First-principles data

DFT (r2SCAN) gives Pt2As2O7 in Fd-3m a heat of formation of -0.67 eV atom⁻¹.
r2SCAN+rVV10 gives Rb3TaTe2S2 in Fmm2 a heat of formation of -1.21 eV atom⁻¹.
DFT (r2SCAN) gives LiCa2FeN2 in P4_2/mnm a heat of formation of -0.76 eV atom⁻¹.
r2SCAN+rVV10 predicts that tantalum(IV) telluride in Fmm2 has a heat of formation of -0.40 eV atom⁻¹.
DFT (r2SCAN) gives Sc3Zn2Al in Cmmm a heat of formation of -0.43 eV atom⁻¹.
r2SCAN+U gives Cs3SrPu2O9 in Cm a heat of formation of -2.46 eV atom⁻¹.
r2SCAN+U predicts that PaNpO4 in R-3m has a heat of formation of -3.92 eV atom⁻¹.
DFT (r2SCAN) gives TiIr in Cmcm a heat of formation of -0.95 eV atom⁻¹.
DFT (r2SCAN) gives RhCuGe2 in Pmc2_1 a heat of formation of -0.23 eV atom⁻¹.
DFT (r2SCAN) predicts that ScCuIn in Pmma has a heat of formation of -0.42 eV atom⁻¹.
DFT (r2SCAN) predicts that Pt5CdSb in P4/mmm has a heat of formation of -0.31 eV atom⁻¹.
DFT (r2SCAN) predicts that Nb5As3 in Pnma has a heat of formation of -0.67 eV atom⁻¹.